We ran rev-vdW-DF2//r2SCAN+rVV10 on the reaction [C4H10O3P]H* + MoO2Cl2 → [C4H10O3P]MoOCl2(OH)* at a full inhibitor layer of butylphosphonic acid (bound by BuPO3H2 → PC4H10O3* + ½ H2; 5.4 per nm²) on W(110) (clean surface) (cell footprint 1.48 nm²) (remark: not checked against measurements; the adsorbed precursor is ionized, so this holds only at about one per cell) and found that its activation barrier relative to the adsorbed state is 0.94 eV.

We ran rev-vdW-DF2//r2SCAN+rVV10 on the reaction pyridine → C5H4N* + H* (by C-H scission) on bare Mo(110) (1.12 nm² cell) (remark: r2SCAN+rVV10 missed its lab check on barriers) and found that its activation barrier relative to the adsorbed state is 0.76 eV and its energy of the transition state with respect to the separated reactants is -2.10 eV.

We ran RPBE//r2SCAN+rVV10 on the etch step *TaCl3 + *Cl → TaCl4(g) (the Ta is an adatom, and takes Cl from the terrace) on Ta(110) with 3.3 Cl per nm² on its terrace (1.23 nm² cell) (remark: not checked against measurements; a structure isn't fully relaxed; its electronic state is in doubt) and found that its activation energy is 0.75 eV and its ETS − E_intermediate for the reverse step is 0.05 eV.

We ran HSE06-D3(BJ)//r2SCAN+rVV10 on the etch step (*Si)GeHF2 → *SiF + GeHF(g) (GeHF leaving) on Si(111) with one H on each top Si atom (simulation cell with a 1.15 nm² cross-section parallel to the surface) (remark: r2SCAN+rVV10 missed its lab check on barriers) and found that its activation energy is 1.40 eV.